[DFT-r2SCAN] Mn2NiHg2 [I4/mmm] (remark: the magnetic order is undecided): maximum magnetic moment on an individual atom = 4.00 μ_B, saturation magnetic polarisation Js = 1.26 T, unsigned degree of spin polarisation at EF = 38 %, E(lowest non-FM order) − E(FM) = 0.5 meV per magnetic atom
[DFT-HSE06] RbAlTiO4 [Imm2]: calculated energy gap = 5.42 eV